According to r²SCAN, BaGe3 [P6_3/mmc] (r2SCAN-optimized geometry) has a ballistic conductance per unit area across the (0001) plane of 0.673 ×10¹⁵ S/m², a ballistic conductance per unit area across the (10-10) plane of 0.184 ×10¹⁵ S/m², a ballistic conductance per unit area across the (11-20) plane of 0.190 ×10¹⁵ S/m² and a ballistic conductance per unit area across the (10-11) plane of 0.555 ×10¹⁵ S/m².
According to r²SCAN, Ti2GaC MAX phase [P63/mmc] (r2SCAN structure) has a ballistic conductance per unit area across the (0001) plane of 0.186 ×10¹⁵ S/m², a ballistic conductance per unit area across the (10-10) plane of 0.539 ×10¹⁵ S/m², a ballistic conductance per unit area across the (11-20) plane of 0.514 ×10¹⁵ S/m² and a ballistic conductance per unit area across the (10-11) plane of 0.532 ×10¹⁵ S/m².
At the r²SCAN level, Pd2Al [Pnma] (r2SCAN structure, axes b < a < c) shows a ballistic conductance per unit area across the (001) plane of 0.641 ×10¹⁵ S/m², a ballistic conductance per unit area across the (100) plane of 0.465 ×10¹⁵ S/m², a ballistic conductance per unit area across the (010) plane of 0.609 ×10¹⁵ S/m², a ballistic conductance per unit area across the (110) plane of 0.566 ×10¹⁵ S/m², a ballistic conductance per unit area across the (101) plane of 0.517 ×10¹⁵ S/m² and a ballistic conductance per unit area across the (011) plane of 0.651 ×10¹⁵ S/m².
At the LAK level, IrSrP [P2_13] (r2SCAN-optimized geometry) shows a ballistic conductance per unit area across the (001) plane of 0.188 ×10¹⁵ S/m², a ballistic conductance per unit area across the (110) plane of 0.196 ×10¹⁵ S/m² and a ballistic conductance per unit area across the (111) plane of 0.208 ×10¹⁵ S/m².
According to PBEsol, LaRu4B4 [P42/n] (r2SCAN structure) has a ballistic conductance per unit area across the (001) plane of 0.478 ×10¹⁵ S/m², a ballistic conductance per unit area across the (100) plane of 0.367 ×10¹⁵ S/m², a ballistic conductance per unit area across the (110) plane of 0.376 ×10¹⁵ S/m², a ballistic conductance per unit area across the (101) plane of 0.458 ×10¹⁵ S/m² and a ballistic conductance per unit area across the (111) plane of 0.442 ×10¹⁵ S/m².
According to HSE06, C15 Be2Nb (r2SCAN-optimized geometry) has a ballistic conductance per unit area across the (001) plane of 0.377 ×10¹⁵ S/m², a ballistic conductance per unit area across the (110) plane of 0.386 ×10¹⁵ S/m² and a ballistic conductance per unit area across the (111) plane of 0.377 ×10¹⁵ S/m².
At the PBEsol level, InNb3 [Pm-3n] (r2SCAN-optimized geometry) (remark: the lattice has imaginary phonons at 295 K in one or more functionals) shows a ballistic conductance per unit area across the (001) plane of 0.850 ×10¹⁵ S/m², a ballistic conductance per unit area across the (110) plane of 0.896 ×10¹⁵ S/m² and a ballistic conductance per unit area across the (111) plane of 0.915 ×10¹⁵ S/m².
At the PBEsol level, Cu3Au-type SnPt3 (r2SCAN-optimized geometry) (remark: the lattice has imaginary phonons at 295 K in one or more functionals) shows a ballistic conductance per unit area across the (001) plane of 0.211 ×10¹⁵ S/m², a ballistic conductance per unit area across the (110) plane of 0.242 ×10¹⁵ S/m² and a ballistic conductance per unit area across the (111) plane of 0.246 ×10¹⁵ S/m².
According to HSE06, HfOsGe [P-62m] (r2SCAN structure) has a ballistic conductance per unit area across the (0001) plane of 0.746 ×10¹⁵ S/m², a ballistic conductance per unit area across the (10-10) plane of 0.211 ×10¹⁵ S/m², a ballistic conductance per unit area across the (11-20) plane of 0.210 ×10¹⁵ S/m² and a ballistic conductance per unit area across the (10-11) plane of 0.647 ×10¹⁵ S/m².
According to LAK, spinel Rh2CuS4 (r2SCAN-optimized geometry) has a ballistic conductance per unit area across the (001) plane of 0.258 ×10¹⁵ S/m², a ballistic conductance per unit area across the (110) plane of 0.291 ×10¹⁵ S/m² and a ballistic conductance per unit area across the (111) plane of 0.311 ×10¹⁵ S/m².
At the PBEsol level, Hg [R-3m] (r2SCAN-optimized geometry) (remark: the lattice has imaginary phonons at 295 K in one or more functionals) shows a ballistic conductance per unit area across the (0001) plane of 0.715 ×10¹⁵ S/m², a ballistic conductance per unit area across the (10-10) plane of 0.584 ×10¹⁵ S/m², a ballistic conductance per unit area across the (11-20) plane of 0.568 ×10¹⁵ S/m² and a ballistic conductance per unit area across the (10-11) plane of 0.610 ×10¹⁵ S/m².
According to r²SCAN, In4K [I4/mmm] (r2SCAN-optimized geometry) has a ballistic conductance per unit area across the (001) plane of 0.171 ×10¹⁵ S/m², a ballistic conductance per unit area across the (100) plane of 0.393 ×10¹⁵ S/m², a ballistic conductance per unit area across the (110) plane of 0.375 ×10¹⁵ S/m², a ballistic conductance per unit area across the (101) plane of 0.373 ×10¹⁵ S/m² and a ballistic conductance per unit area across the (111) plane of 0.363 ×10¹⁵ S/m².
At the PBEsol level, Zn17La2 [R-3m] (r2SCAN-optimized geometry) shows a ballistic conductance per unit area across the (0001) plane of 0.352 ×10¹⁵ S/m², a ballistic conductance per unit area across the (10-10) plane of 0.345 ×10¹⁵ S/m², a ballistic conductance per unit area across the (11-20) plane of 0.340 ×10¹⁵ S/m² and a ballistic conductance per unit area across the (10-11) plane of 0.348 ×10¹⁵ S/m².
At the PBEsol level, Sr2LiGe3 [Fmmm] (relaxed using the r2SCAN functional, a the shortest axis and c the longest) shows a ballistic conductance per unit area across the (001) plane of 0.0874 ×10¹⁵ S/m², a ballistic conductance per unit area across the (100) plane of 0.156 ×10¹⁵ S/m², a ballistic conductance per unit area across the (010) plane of 0.0752 ×10¹⁵ S/m², a ballistic conductance per unit area across the (110) plane of 0.124 ×10¹⁵ S/m², a ballistic conductance per unit area across the (101) plane of 0.140 ×10¹⁵ S/m² and a ballistic conductance per unit area across the (011) plane of 0.0860 ×10¹⁵ S/m².
According to LAK, Pd5InAs [P4/mmm] (r2SCAN structure) has a ballistic conductance per unit area across the (001) plane of 0.271 ×10¹⁵ S/m², a ballistic conductance per unit area across the (100) plane of 0.218 ×10¹⁵ S/m², a ballistic conductance per unit area across the (110) plane of 0.230 ×10¹⁵ S/m², a ballistic conductance per unit area across the (101) plane of 0.236 ×10¹⁵ S/m² and a ballistic conductance per unit area across the (111) plane of 0.232 ×10¹⁵ S/m².
According to LAK, BiBa2 [I4/mmm] (r2SCAN-optimized geometry) (remark: without dispersion, so weakly bound layers or chains may lie too far apart) has a ballistic conductance per unit area across the (001) plane of 0.0292 ×10¹⁵ S/m², a ballistic conductance per unit area across the (100) plane of 0.169 ×10¹⁵ S/m², a ballistic conductance per unit area across the (110) plane of 0.153 ×10¹⁵ S/m², a ballistic conductance per unit area across the (101) plane of 0.163 ×10¹⁵ S/m² and a ballistic conductance per unit area across the (111) plane of 0.151 ×10¹⁵ S/m².